- monoclinic BaSrCaLaTe4 in P2/m: DFT (r2SCAN) lattice constant a 8.113 Å, lattice constant b 4.669 Å, lattice constant c 8.184 Å, density 5.188 g/cm³, mean distance to the nearest neighbour 3.260 Å, β of the conventional cell 109.3 °